First-principles data

| Formula | Functional | Shortest Re-Re contact [angstrom] |
|---|---|---|
| (21$\bar{3}$2) boundary between twin-related grains of close-packed hexagonal Re | r2SCAN | 2.51 |